Q: What does r²SCAN give for ZrTa4Nb (space group P-3m1)?
A: The elastic modulus c11 is 246 GPa, the elastic modulus c12 is 141 GPa, the elastic modulus c13 is 135 GPa, the elastic modulus c33 is 244 GPa, the elastic modulus c44 is 46.4 GPa and the elastic modulus c14 is -7.1 GPa.

Task: estimate the r²SCAN result for BaF2 (space group P63/mmc) (remark: elastically unstable).
Answer: elastic modulus c11 106 GPa, elastic modulus c12 114 GPa, elastic modulus c13 36.1 GPa, elastic modulus c33 67.4 GPa and elastic modulus c44 26.0 GPa

Task: estimate the r²SCAN result for La8Ir3Pt2 (space group P-1).
Answer: elastic modulus c24 -3.9 GPa, elastic modulus c25 -3.4 GPa, elastic modulus c26 -17.0 GPa, elastic modulus c34 -1.9 GPa, elastic modulus c35 1.2 GPa and elastic modulus c36 -5.9 GPa

Task: estimate the r²SCAN result for CuMo3S4 (space group P-1).
Answer: elastic modulus c44 43.9 GPa, elastic modulus c55 27.5 GPa, elastic modulus c66 30.8 GPa, elastic modulus c14 4.9 GPa, elastic modulus c15 7.6 GPa and elastic modulus c16 5.6 GPa